crystal, space group, case, theory, remark, result
CaPb2O5, "C2/c, No. 15", (100) facet, r2SCAN+rVV10, -, E_vac − E_VBM 6.42 eV
type-A NiSi2 on silicon doped at 3 × 10²⁰ cm⁻³ with platinum first at the interface and antimony occupying 2/3 of the sites in plane 0, -, -, our DFT code (PBE), -, interface separation work (W_sep) 1.87 J/m²; depth of the Fermi level in the slab's own bands 0.00 eV; log10 of the n-type contact resistance-area product -9.39 Ω cm²; log10 of the p-type specific contact resistance -8.41 Ω cm²
Th3CN2, "P-3m1, No. 164", (01-12) facet, DFT-r2SCAN, -, E_surf 1.08 J/m²
ThZrIr2Sb2, "Pmn21, No. 31", -, r2SCAN+D4, -, E_form -1.05 eV/atom
"diamond (C), doped with 10^19 cm⁻³ B and 10^18.5 cm⁻³ N, grown at 1700 °C", -, -, VASP (PBEsol with hybrid band edges), -, log₁₀(p/cm⁻³) 16.02; decimal logarithm of the solubility in atoms per cubic centimetre 16.65; thermodynamic supersaturation 0.364 eV
Tl2PdCl3F, Amm2, -, DFT-HSE06, -, theoretical smallest direct gap 2.77 eV
hexagonal (2H) Al2GaInN4 of thickness 7 µm and dopant concentration 1·10¹⁶ cm⁻³, -, -, Quantum ESPRESSO (PBE), -, BV 1550 V; log₁₀ J_tun at breakdown 4.15 A/cm²; electric field for an electron ionisation coefficient of 10⁴ cm⁻¹ 3.15 MV/cm; ionization threshold energy of holes 2.67 eV
H–Si–O–Si–H surface dimer under −1% strain, -, -, DFT-PBE, -, strain and crowding energy E_strain+crowding 0.20 eV per dimer
LaPdBi, "F-43m, No. 216", "(100) facet, another cut", r2SCAN+rVV10, may be polar, E_surf 1.04 J/m²
Ba2ZnCl6, P21, -, r2SCAN+rVV10, -, magnetic moment per atom 0.00 μB/atom
CaZrNi4, "F-43m, No. 216", "(100) facet, another cut, no spin", DFT-r2SCAN, -, E_surf 1.66 J/m²
KIr2B2H, "I4mm, No. 107", "(001) facet, another cut", DFT-r2SCAN, -, E_surf 0.72 J/m²